Formula; Case; Theory; Remark; Result
H dissociation step AlH(N(CH3)3)(ad) → Al(N(CH3)3)(ad) + H(ad) on the Al/Co-terminated CoAl(110) slab; -; optB88-vdW//rev-vdW-DF2; this method puts whole depositions too far uphill; ΔEr (each adsorbed species calculated separately) -0.22 eV
reaction Al(CH3)* → Al* + CH3* on Al/Ni-terminated NiAl(110) precovered with 12.8 Al per nm²; simulation cell of 0.94 nm² in the surface plane; optB88-vdW//rev-vdW-DF2; "this method puts whole depositions too far uphill; the surface itself rearranges"; ΔEr (each adsorbed species calculated separately) 0.32 eV
reaction AlH2(dmap)* → AlH2* + dmap* on Cu(111); dmap: 1-dimethylamino-2-propoxide; RPBE//rev-vdW-DF2; this method puts whole depositions too far uphill; ΔEr (each adsorbed species calculated separately) 1.97 eV
the reaction MoO2F2* → MoO2F* + F* on Mo(321); -; rev-vdW-DF2; this method puts whole depositions too far uphill; ΔEr (each adsorbed species calculated separately) -0.66 eV
the reaction cod* → cyclo[CCH2CH2CHCHCH2CH2CH]* + H* on Si-terminated IrSi(011) (axes b < a < c); cod: 1,5-cyclooctadiene; rev-vdW-DF2; not checked against measurements; ΔEr (each adsorbed species calculated separately) 0.44 eV
Ru(c-CH2CHCHCHCHCH)* → Ru* + c-CH2CHCHCHCHCH* on Ru(10-11); -; r2SCAN+rVV10//rev-vdW-DF2; this method puts whole depositions too far uphill; ΔEr (each adsorbed species calculated separately) -0.14 eV
a-MoO3 with 4.1 OH/nm² (Mo native oxide model); reaction O-H* + RuO4 → O-RuO3(OH)*, lateral cell area: 1.46 nm²; optB88-vdW//r2SCAN+rVV10; "not checked against measurements; one patch of a glass that a learned potential made"; ΔEr for forming the adsorbed products from the non-interacting reactants 0.34 eV
reaction Co(tmeda)Cl2* + H* → Co(tmeda)Cl* + HCl* on Co/Si-terminated CoSi(100); tmeda: tetramethylethylenediamine; optB88-vdW//rev-vdW-DF2; this method puts whole depositions too far uphill; ΔEr (each adsorbed species calculated separately) 1.19 eV
the reaction AlH2* → AlH* + H* on Al-terminated Al3Ta(110); -; RPBE//rev-vdW-DF2; this method puts whole depositions too far uphill; ΔEr (each adsorbed species calculated separately) 0.61 eV
H transfer to the surface (SiH4* → SiH3* + H*) on the Si-terminated C54-TiSi2(111) slab with a preadsorbed Si adlayer of 8.8 atoms nm⁻²; simulation cell of 1.36 nm² in the surface plane; RPBE//rev-vdW-DF2; not checked against measurements; ΔEr (each adsorbed species calculated separately) -0.50 eV
reaction Rh(MeCp)* → Rh* + (MeCp)* on Rh(211); -; rev-vdW-DF2; this method puts whole depositions too far uphill; ΔEr (each adsorbed species calculated separately) 0.10 eV
amorphous HfO2 with 6.7 OH/nm²; reaction OH* + HexSH → C6H13S* + H2O (HexSH = hexanethiol), lateral cell area: 1.19 nm²; rev-vdW-DF2//r2SCAN+rVV10; "not checked against measurements; one patch of a glass that a learned potential made"; "ΔEr for forming the adsorbed products from the non-interacting reactants -0.96 eV; ΔE_rxn (separated reactants → separated products) -0.24 eV; reaction energy for desorption of the gaseous product 0.72 eV"